Relaxed structures from a DFT study of Ge on Ga's site at the perfect basal screw dislocation in GaN (P63mc)

They can include metastable forms and reference structures, such as a clean host or a free molecule. Learned potentials proposed many of the starting structures, and made any amorphous part.

The defect in the dipole's cell (Ga287GeN288, charge -1), relaxed in r2SCAN:
576
Lattice="16.6421 -15.5336 1.5917 16.5744 15.5336 -1.592 0 0 12.7345" pbc="T T T"
N 23.268 7.455 -0.722
Ga 10.374 8.063 -0.578
N 21.416 4.913 -0.477
Ga 21.433 8.103 -0.547
N 21.438 10.054 -0.503
Ga 12.218 5.491 -0.412
Ga 17.729 5.519 -0.369
N 12.216 7.434 -0.447
N 17.736 7.467 -0.425
Ga 15.895 8.096 -0.394
N 15.906 10.043 -0.369
Ga 12.222 10.661 -0.424
Ga 17.74 10.689 -0.384
N 15.896 4.867 -0.336
N 17.747 12.637 -0.295
N 12.198 2.256 -0.205
N 17.712 2.281 -0.228
Ga 15.879 2.918 -0.196
Ga 15.907 13.271 -0.244
Ga 17.739 0.332 0.001
Ga 26.135 0.275 -0.011
N 15.915 -0.317 0.075
Ga 12.231 0.313 0.152
N 3.868 2.28 0.233
Ga 15.928 -2.269 0.263
Ga 29.757 2.914 0.259
N 12.242 -2.922 0.368
Ga 21.498 -2.269 0.389
N 10.425 -0.327 0.362
N 26.027 2.248 0.432
Ga 10.412 -2.271 0.518
N 10.404 -5.499 0.643
Ga 7.608 2.904 0.579
N 7.612 4.85 0.637
Ga 26.053 5.484 0.627
Ga 23.318 -4.853 0.742
N 23.295 -2.917 0.804
Ga 6.703 -4.843 0.924
Ga 24.223 2.891 0.894
N 24.21 4.85 0.901
Ga 24.204 8.09 0.853
N 27.036 -5.535 1.027
N 6.692 -2.889 0.961
Ga 9.443 5.482 0.987
N 9.435 7.427 0.997
Ga 20.486 5.539 1.12
N 20.496 7.482 1.057
Ga 20.506 10.687 1.108
Ga 4.858 -2.266 1.183
Ga 27.05 -2.281 1.221
N 9.392 2.242 1.242
N 20.453 2.3 1.24
N 13.141 4.853 1.199
N 18.651 4.886 1.225
Ga 14.973 5.505 1.246
N 14.977 7.451 1.197
Ga 13.135 8.082 1.153
Ga 18.656 8.108 1.161
N 13.149 10.025 1.17
N 18.666 10.055 1.196
Ga 14.979 10.679 1.228
N 28.89 -2.932 1.296
Ga 6.646 0.354 1.33
Ga 18.622 2.936 1.342
N 14.994 12.625 1.333
Ga 18.665 13.275 1.304
N 4.845 -0.316 1.411
N 14.957 2.269 1.41
Ga 13.125 2.908 1.376
N 27.137 -0.35 1.506
N 32.568 -0.314 1.531
Ga 1.169 0.336 1.525
Ga 20.457 0.359 1.533
N 18.653 -0.31 1.614
Ga 14.98 0.32 1.649
Ga 28.907 0.314 1.556
N 15.023 -13.254 1.774
Ga 18.687 -12.605 1.782
N 13.162 -0.327 1.754
N 28.832 2.271 1.845
N 18.701 -10.655 1.932
Ga 15.017 -10.029 1.943
N 15.002 -2.912 1.87
Ga 13.166 -2.276 1.93
Ga 18.692 -2.265 1.861
Ga 9.443 0.315 1.948
Ga 4.799 2.933 1.864
N 13.183 -10.668 2.012
Ga 20.537 -10.015 2.02
N 15.011 -8.078 1.998
Ga 18.699 -7.433 2.016
N 18.7 -5.484 1.988
Ga 15.008 -4.861 1.979
N 20.526 -2.889 1.979
N 6.593 2.243 2.046
Ga 26.984 2.885 2.016
N 20.536 -8.07 2.113
Ga 13.168 -7.452 2.064
N 13.171 -5.501 2.065
Ga 20.544 -4.844 2.07
N 9.464 -8.091 2.229
Ga 9.474 -4.856 2.246
N 9.463 -2.906 2.153
N 26.99 4.848 2.187
Ga 6.665 5.494 2.222
Ga 24.242 -7.45 2.352
N 24.255 -5.505 2.353
Ga 24.3 -2.282 2.434
N 24.52 -0.428 2.447
N 7.635 -5.488 2.492
Ga 7.642 -2.254 2.542
N 23.178 2.323 2.545
Ga 23.272 5.498 2.505
N 23.267 7.454 2.459
Ga 26.104 -4.886 2.608
N 10.385 4.843 2.616
Ga 10.371 8.068 2.606
Ga 21.432 8.104 2.636
N 21.412 4.91 2.706
N 12.214 7.437 2.737
N 21.438 10.054 2.681
N 26.121 -2.965 2.76
N 3.928 -2.895 2.775
N 7.692 -0.313 2.763
Ga 10.373 2.902 2.832
Ga 21.365 2.974 2.797
N 15.892 4.868 2.847
Ga 12.217 5.492 2.772
Ga 17.725 5.52 2.815
N 17.734 7.467 2.758
Ga 15.893 8.097 2.789
N 15.905 10.044 2.815
Ga 12.218 10.664 2.76
Ga 17.739 10.69 2.799
Ga 29.794 -2.271 2.915
N 17.745 12.637 2.888
Ga 15.905 13.272 2.94
Ga 23.089 0.458 2.993
N 12.2 2.257 2.979
N 17.701 2.282 2.953
Ga 15.872 2.92 2.986
N 2.094 -0.31 3.089
N 29.835 -0.325 3.126
Ga 3.911 0.346 3.055
Ga 26.105 0.273 3.148
Ga 31.64 0.328 3.144
N 21.377 -0.31 3.169
Ga 17.707 0.332 3.178
N 15.891 -0.321 3.253
Ga 12.233 0.312 3.336
N 17.772 -13.251 3.356
Ga 15.938 -12.612 3.377
Ga 15.921 -2.271 3.444
N 3.869 2.281 3.417
Ga 29.751 2.912 3.441
N 15.943 -10.662 3.524
Ga 17.777 -10.02 3.53
N 17.756 -2.905 3.458
N 10.427 -0.327 3.546
N 21.465 -10.652 3.614
Ga 12.248 -10.041 3.623
N 17.774 -8.072 3.601
Ga 15.933 -7.442 3.589
N 15.932 -5.493 3.575
Ga 17.772 -4.854 3.567
N 12.243 -2.922 3.551
Ga 21.483 -2.274 3.579
N 26.014 2.249 3.609
N 12.239 -8.086 3.664
Ga 21.471 -7.438 3.719
N 21.474 -5.492 3.683
Ga 12.244 -4.869 3.661
Ga 10.413 -2.27 3.702
Ga 10.399 -7.453 3.806
N 10.404 -5.498 3.825
Ga 7.609 2.905 3.763
N 7.612 4.851 3.821
Ga 26.051 5.487 3.807
N 23.305 -8.092 3.919
Ga 23.315 -4.842 3.923
N 23.289 -2.902 3.978
Ga 24.203 8.091 4.034
Ga 6.703 -4.843 4.108
N 6.693 -2.888 4.144
Ga 24.207 2.903 4.079
N 24.21 4.864 4.079
N 27.03 -5.528 4.212
Ga 9.442 5.485 4.17
N 9.432 7.431 4.18
N 20.494 7.483 4.239
Ga 20.481 5.54 4.302
Ga 13.134 8.085 4.337
Ga 18.655 8.108 4.344
Ga 20.506 10.688 4.292
Ga 4.859 -2.266 4.366
Ga 27.04 -2.278 4.401
N 9.392 2.242 4.426
N 20.435 2.295 4.418
N 13.141 4.853 4.383
N 18.646 4.886 4.407
Ga 14.973 5.505 4.431
N 14.976 7.452 4.381
N 13.147 10.029 4.354
N 18.666 10.055 4.379
Ga 14.978 10.681 4.412
N 28.881 -2.929 4.479
Ga 6.648 0.354 4.514
Ga 18.614 2.936 4.524
N 14.989 12.627 4.516
Ga 18.665 13.275 4.487
N 4.846 -0.316 4.595
N 14.958 2.269 4.597
Ga 13.125 2.908 4.561
N 27.111 -0.345 4.675
N 32.562 -0.313 4.716
Ga 1.165 0.336 4.709
Ga 20.401 0.345 4.699
Ga 28.888 0.315 4.735
N 18.597 -0.318 4.781
Ga 14.98 0.319 4.837
N 13.161 -0.327 4.941
N 15.019 -13.254 4.957
Ga 18.688 -12.604 4.968
Ga 18.682 -2.267 5.04
N 28.823 2.272 5.026
Ga 4.799 2.933 5.048
N 18.702 -10.654 5.118
Ga 15.015 -10.03 5.127
N 15.002 -2.912 5.056
Ga 13.166 -2.276 5.115
Ga 9.445 0.315 5.132
N 13.181 -10.669 5.195
Ga 20.538 -10.012 5.205
N 15.01 -8.078 5.183
Ga 13.167 -7.452 5.248
Ga 18.696 -7.437 5.2
N 13.17 -5.501 5.249
N 18.692 -5.491 5.172
Ga 15.008 -4.862 5.163
N 20.508 -2.921 5.15
N 6.593 2.243 5.23
Ga 26.975 2.886 5.192
N 20.537 -8.066 5.299
Ga 20.537 -4.859 5.25
N 9.463 -2.905 5.336
N 9.465 -8.087 5.411
Ga 9.474 -4.856 5.429
N 26.987 4.849 5.368
Ga 6.665 5.496 5.404
Ga 24.239 -7.44 5.537
N 24.249 -5.491 5.538
Ga 24.286 -2.24 5.612
N 24.45 -0.379 5.563
N 23.265 7.462 5.641
N 7.636 -5.487 5.675
Ga 7.643 -2.254 5.726
N 23.17 2.345 5.701
Ga 23.265 5.507 5.682
Ga 26.097 -4.872 5.792
N 10.385 4.843 5.798
Ga 10.371 8.071 5.787
Ga 21.43 8.105 5.819
N 26.107 -2.947 5.945
N 7.693 -0.313 5.946
N 21.407 4.915 5.886
N 12.213 7.438 5.92
N 17.736 7.467 5.942
N 21.437 10.056 5.864
Ga 12.216 10.669 5.943
N 3.927 -2.895 5.958
Ga 10.373 2.902 6.016
Ga 21.368 2.973 5.963
N 15.894 4.867 6.031
Ga 12.217 5.493 5.955
Ga 17.727 5.519 6.001
Ga 15.894 8.097 5.973
N 15.905 10.044 5.997
Ga 17.739 10.69 5.983
Ga 29.788 -2.268 6.097
N 17.707 2.28 6.144
N 17.745 12.638 6.071
Ga 15.905 13.273 6.121
Ga 3.911 0.347 6.238
N 12.199 2.257 6.164
Ga 15.876 2.918 6.173
N 21.244 -0.362 6.269
N 2.093 -0.31 6.271
N 29.818 -0.322 6.307
Ga 26.06 0.276 6.296
Ga 31.628 0.328 6.327
Ga 23.008 0.456 6.323
N 15.893 -0.32 6.445
Ga 17.711 0.328 6.37
N 17.77 -13.251 6.54
Ga 12.234 0.313 6.521
Ga 15.934 -12.613 6.561
N 17.759 -2.903 6.648
Ga 15.922 -2.27 6.631
N 3.868 2.281 6.6
Ga 29.745 2.911 6.623
N 15.941 -10.663 6.708
Ga 17.776 -10.02 6.715
N 12.244 -2.921 6.736
Ga 21.455 -2.269 6.739
N 10.427 -0.327 6.731
N 21.466 -10.652 6.797
Ga 12.246 -10.042 6.806
N 12.239 -8.086 6.847
N 17.773 -8.071 6.787
Ga 15.932 -7.442 6.773
N 15.932 -5.492 6.76
Ga 12.244 -4.868 6.845
Ga 17.772 -4.852 6.752
N 26.002 2.256 6.79
Ga 21.471 -7.428 6.906
N 21.475 -5.477 6.873
Ga 10.413 -2.27 6.886
Ga 7.609 2.905 6.946
Ga 10.399 -7.45 6.988
N 10.404 -5.496 7.009
N 7.612 4.851 7.004
Ga 26.054 5.496 6.989
N 23.303 -8.09 7.1
Ga 23.316 -4.817 7.11
N 23.289 -2.862 7.175
Ga 24.204 2.945 7.211
Ga 24.203 8.089 7.219
Ga 6.703 -4.843 7.291
N 6.693 -2.889 7.328
N 24.21 4.889 7.258
N 27.029 -5.525 7.39
Ga 9.442 5.485 7.353
N 9.433 7.43 7.362
N 20.496 7.482 7.425
Ga 4.859 -2.266 7.55
Ga 20.488 5.538 7.487
Ga 13.135 8.085 7.519
Ga 18.657 8.108 7.528
N 13.148 10.029 7.534
Ga 20.506 10.688 7.476
Ga 27.031 -2.266 7.584
N 9.392 2.242 7.609
N 20.458 2.294 7.609
N 13.142 4.853 7.566
N 18.652 4.885 7.593
Ga 14.974 5.505 7.614
N 14.977 7.452 7.564
N 18.666 10.055 7.562
Ga 14.979 10.681 7.594
N 28.874 -2.921 7.663
Ga 6.648 0.355 7.697
Ga 13.126 2.908 7.745
Ga 18.63 2.934 7.71
N 14.992 12.627 7.698
Ga 18.665 13.275 7.67
N 4.846 -0.316 7.778
N 14.959 2.269 7.782
N 27.067 -0.327 7.856
N 32.562 -0.313 7.893
Ga 1.164 0.336 7.889
Ga 20.42 0.335 7.868
Ga 28.864 0.315 7.915
N 18.616 -0.315 7.988
Ga 14.982 0.32 8.027
N 15.014 -13.254 8.14
N 13.164 -0.327 8.127
Ga 18.687 -12.604 8.151
N 15.003 -2.911 8.243
Ga 18.685 -2.265 8.232
N 28.817 2.272 8.209
Ga 4.799 2.933 8.23
N 18.702 -10.655 8.301
Ga 15.013 -10.03 8.311
Ga 15.008 -4.861 8.348
Ga 13.167 -2.276 8.3
Ga 9.444 0.315 8.316
N 13.179 -10.67 8.378
Ga 20.538 -10.012 8.387
N 15.009 -8.078 8.367
Ga 13.166 -7.452 8.431
Ga 18.699 -7.431 8.384
N 13.171 -5.501 8.433
N 18.699 -5.482 8.357
Ga 20.542 -4.837 8.443
N 20.522 -2.884 8.358
N 6.593 2.244 8.413
Ga 26.97 2.888 8.373
N 20.536 -8.067 8.48
N 9.463 -2.906 8.52
N 9.466 -8.081 8.594
Ga 9.473 -4.856 8.614
N 26.984 4.851 8.551
Ga 6.665 5.494 8.587
Ga 24.24 -7.442 8.716
N 24.252 -5.494 8.716
Ge 23.095 0.491 8.684
N 23.268 7.456 8.83
N 7.635 -5.487 8.86
Ga 7.642 -2.255 8.909
Ga 24.307 -2.278 8.851
N 23.228 2.387 8.935
Ga 23.277 5.499 8.879
Ga 26.103 -4.881 8.976
N 10.386 4.842 8.981
Ga 10.373 8.065 8.97
Ga 21.433 8.104 9.003
N 21.438 10.055 9.048
N 26.126 -2.958 9.134
N 3.927 -2.895 9.141
N 7.692 -0.313 9.13
N 21.418 4.909 9.072
Ga 12.218 5.492 9.138
N 12.216 7.436 9.103
N 17.736 7.466 9.126
Ga 12.222 10.664 9.126
N 24.491 -0.452 9.207
Ga 10.373 2.901 9.198
Ga 21.383 2.971 9.162
N 15.896 4.868 9.215
Ga 17.729 5.518 9.183
Ga 15.895 8.096 9.156
N 15.906 10.043 9.18
Ga 17.74 10.689 9.166
Ga 29.792 -2.267 9.279
N 12.199 2.257 9.347
N 17.711 2.284 9.328
N 17.746 12.637 9.254
Ga 15.906 13.272 9.304
Ga 3.911 0.346 9.421
Ga 15.878 2.919 9.356
N 2.093 -0.31 9.453
N 21.447 -0.266 9.495
N 29.822 -0.32 9.478
Ga 31.632 0.328 9.503
N 15.904 -0.318 9.633
Ga 17.723 0.335 9.563
Ga 26.134 0.298 9.568
N 17.768 -13.251 9.722
Ga 15.933 -12.612 9.742
Ga 12.234 0.313 9.706
N 17.76 -2.899 9.837
Ga 15.924 -2.269 9.817
N 3.868 2.28 9.783
Ga 29.747 2.912 9.804
N 15.942 -10.662 9.89
Ga 17.776 -10.018 9.897
N 15.934 -5.491 9.943
Ga 17.773 -4.849 9.937
N 12.243 -2.921 9.92
Ga 21.512 -2.24 9.933
N 10.427 -0.327 9.915
N 21.465 -10.652 9.98
Ga 12.245 -10.041 9.99
N 12.239 -8.085 10.031
N 17.774 -8.069 9.97
Ga 15.933 -7.441 9.957
Ga 12.244 -4.868 10.029
N 26.038 2.259 9.992
Ga 21.468 -7.436 10.088
N 21.47 -5.491 10.054
Ga 10.412 -2.271 10.07
Ga 7.608 2.904 10.129
Ga 10.399 -7.45 10.174
N 10.404 -5.496 10.194
N 7.611 4.851 10.187
Ga 26.055 5.488 10.178
N 23.304 -8.091 10.282
Ga 23.314 -4.856 10.297
N 23.292 -2.926 10.371
Ga 24.205 8.09 10.404
Ga 6.703 -4.843 10.475
N 6.693 -2.889 10.511
Ga 24.236 2.897 10.454
N 24.218 4.864 10.456
Ga 9.443 5.481 10.537
N 9.437 7.425 10.546
N 27.035 -5.532 10.573
N 20.497 7.481 10.608
Ga 4.858 -2.266 10.733
N 13.143 4.852 10.75
Ga 20.489 5.538 10.669
N 14.978 7.451 10.748
Ga 13.136 8.082 10.703
Ga 18.657 8.107 10.711
N 13.15 10.025 10.719
N 18.666 10.054 10.746
Ga 20.506 10.687 10.659
N 28.891 -2.93 10.847
Ga 27.052 -2.275 10.778
N 9.392 2.242 10.792
N 20.46 2.305 10.792
N 18.654 4.886 10.776
Ga 14.974 5.504 10.797
Ga 14.981 10.679 10.778
Ga 6.646 0.354 10.881
Ga 13.127 2.908 10.928
Ga 18.628 2.937 10.893
N 14.997 12.625 10.883
Ga 18.665 13.275 10.854
N 4.845 -0.316 10.961
N 14.959 2.269 10.964
N 27.147 -0.346 11.066
N 32.562 -0.313 11.075
Ga 1.165 0.336 11.072
Ga 28.914 0.317 11.11
Ga 20.48 0.361 11.054
N 18.669 -0.306 11.159
Ga 14.985 0.321 11.21
N 15.015 -13.254 11.322
Ga 18.687 -12.604 11.333
N 13.166 -0.327 11.31
N 15.003 -2.911 11.426
Ga 18.7 -2.26 11.41
N 28.838 2.273 11.399
Ga 4.798 2.932 11.414
N 18.701 -10.655 11.484
Ga 15.014 -10.029 11.493
N 15.01 -8.078 11.55
N 18.702 -5.48 11.54
Ga 15.009 -4.861 11.531
N 20.535 -2.88 11.528
Ga 13.167 -2.276 11.484
Ga 9.443 0.315 11.498
N 13.179 -10.669 11.56
Ga 20.537 -10.015 11.571
Ga 13.167 -7.452 11.615
Ga 18.7 -7.43 11.567
N 13.171 -5.501 11.616
Ga 20.546 -4.837 11.619
N 6.593 2.243 11.596
Ga 26.994 2.89 11.57
N 20.536 -8.07 11.665
N 9.462 -2.906 11.704
N 26.992 4.85 11.74
N 9.467 -8.086 11.779
Ga 9.473 -4.857 11.798
Ga 6.664 5.492 11.772
Ga 24.243 -7.453 11.902
N 24.258 -5.509 11.904
N 7.635 -5.488 12.044
Ga 24.311 -2.295 12
Ga 7.642 -2.255 12.093
N 24.551 -0.463 12.125
N 23.191 2.339 12.091
Ga 23.277 5.498 12.059
Ga 26.108 -4.892 12.16
N 10.386 4.842 12.166
N 26.133 -2.974 12.314
N 3.927 -2.895 12.325
N 7.691 -0.313 12.313
Ga 21.372 2.98 12.345
Ga 23.09 0.468 12.395
Ga 10.372 2.901 12.382
Ga 29.798 -2.271 12.466
N 2.092 -0.31 12.637
Ga 3.911 0.346 12.605
N 21.396 -0.302 12.712
N 29.844 -0.325 12.676
Ga 31.646 0.328 12.694
N 17.77 -13.251 12.905
Ga 15.935 -12.612 12.925
N 17.766 -2.898 13.013
N 15.942 -10.662 13.073
Ga 17.777 -10.018 13.08
Ga 15.934 -7.441 13.14
N 15.936 -5.491 13.126
Ga 17.775 -4.849 13.119
N 21.465 -10.654 13.164
Ga 12.25 -10.04 13.175
N 12.24 -8.085 13.215
N 17.775 -8.069 13.152
N 21.472 -5.487 13.236
Ga 12.243 -4.87 13.212
Ga 21.469 -7.435 13.271
Ga 10.399 -7.453 13.358
N 23.303 -8.094 13.468
